compound; system; method; remark; O 1s XPS binding energy shift (initial-state approximation) referenced to the mean of all O sites in the defect-free film [eV]; initial-state O 1s core-level shift (CLS) from the same atom's binding energy in the pristine structure [eV]
amorphous phase of InGaZnO4 (3 K/ps quench); "O atom (bonded to 1 In, 2 Ga and 1 Zn; 2.81 Å from the defect) at an O vacancy (charge 0; the missing O was bonded to 1 In, 1 Ga and 2 Zn; nearest metals In at 1.5 Å, Ga at 1.8 Å, Zn at 2.2 Å, Zn at 2.7 Å and Ga at 3.5 Å)"; DFT-r2SCAN; "not checked against measurements; a learned potential made the glass; includes a lasting rearrangement of the glass; with the core hole its sign may differ"; 0.27; 0.16